NiMg14CuO16 (Pmmm, No. 47) by r²SCAN+U → field gradient Vzz (Cu) 23.3 ×10²¹ V/m², field gradient's asymmetry (Cu) 0.64, quadrupole coupling size (Cu) 124 MHz, highest NQR line (Cu) 66.1 MHz, field gradient Vzz (Ni) -3.33 ×10²¹ V/m², field gradient's asymmetry (Ni) 0.20